DFT results

ordered Na0.5Li0.5HgAs [P-3m1]
functional: DFT-r2SCAN
net magnetic moment μ: 0.00 μB per atom